DFT results

- Bi2 Br1 I1 Mg2 S4 (Cm): PET-MAD-S 1.6 (machine-learned potential) transverse sound velocity v$_t$ of the polycrystalline aggregate 2.109 km s⁻¹, Debye temperature (elastic) 237.6 K
- TaNb3P3N (Cm): PET-OMAD-S (machine-learned potential) transverse sound velocity v$_t$ of the polycrystalline aggregate 3.796 km s⁻¹, Debye temperature (elastic) 517.5 K
- K2 Pt1 S1 Se1 (C2/c): GGA-PBEsol transverse sound velocity v$_t$ of the polycrystalline aggregate 1.839 km s⁻¹, Debye temperature (elastic) 208.6 K
- Fe1 Nb1 Ti2 V2 (C2/m): PET-OMat-S (machine-learned potential) transverse sound velocity v$_t$ of the polycrystalline aggregate 2.929 km s⁻¹, Debye temperature (elastic) 395.2 K
- Al4 Fe1 Mn3 (P4/mmm): GGA-PBEsol (remark: doubtful: it relaxed to a cell whose proportions differ from the given one's by over 8%) transverse sound velocity v$_t$ of the polycrystalline aggregate 3.809 km s⁻¹, Debye temperature (elastic) 548.5 K
- Zr4AsP3Te2Se2 (P1): MACE-MPA-0 (machine-learned potential) transverse sound velocity v$_t$ of the polycrystalline aggregate 2.733 km s⁻¹, Debye temperature (elastic) 326.9 K
- Mg2SiGePSb3 (P1): PET-OMAD-S (machine-learned potential) transverse sound velocity v$_t$ of the polycrystalline aggregate 2.187 km s⁻¹, Debye temperature (elastic) 240.9 K
- Pb1 S2 Sr1 (P4/mmm): GGA-PBEsol transverse sound velocity v$_t$ of the polycrystalline aggregate 2.341 km s⁻¹, Debye temperature (elastic) 261.6 K
- Hf2 N1 Zr1 (C2): PET-OMat-S (machine-learned potential) transverse sound velocity v$_t$ of the polycrystalline aggregate 2.581 km s⁻¹, Debye temperature (elastic) 328.4 K
- Ag1 Cu3 Ni1 (R3m): GGA-PBEsol transverse sound velocity v$_t$ of the polycrystalline aggregate 2.445 km s⁻¹, Debye temperature (elastic) 354.3 K
- Mg3 O12 Si4 Zn1 (C2): SevenNet-0 (machine-learned potential) transverse sound velocity v$_t$ of the polycrystalline aggregate 3.530 km s⁻¹, Debye temperature (elastic) 486.4 K
- Au1 Li1 Pb1 Te2 (P2/c): GGA-PBEsol transverse sound velocity v$_t$ of the polycrystalline aggregate 1.110 km s⁻¹, Debye temperature (elastic) 121.9 K